When Cr on Ga's site in β-Ga2O3 (C2/m) (charge 0, spin 3/2, on the Ga site with 6 O at a mean 2.00 Å, about Cs symmetry, nucleus: Ga with 6 O at 1.94 to 2.09 Å, 3.04 Å from the atom with the most spin, mean of 2 alike) is calculated with DD-PBE0 on HSE06 geometries (remark: the isotropic part lacks core polarization), the isotropic ⁶⁹Ga hyperfine coupling a is 22.2 MHz and the axial ⁶⁹Ga hyperfine coupling b (A∥ = a + 2b) is 0.93 MHz. When a vacancy–Fe defect pair (V_N–Fe_Ga) in gallium mononitride (GaN) (charge +3, spin 5/2, about C3v symmetry, nucleus: Ga with 4 N at 1.94 to 1.96 Å, 4.11 Å from the atom with the most spin, mean of 3 alike) is calculated with r2SCAN on HSE06 geometries (remark: the isotropic part lacks core polarization; in a test radical the isotropic part was over 25% off the all-electron value), the isotropic ⁶⁹Ga hyperfine coupling a is -0.63 MHz and the axial ⁶⁹Ga hyperfine coupling b (A∥ = a + 2b) is 0.26 MHz.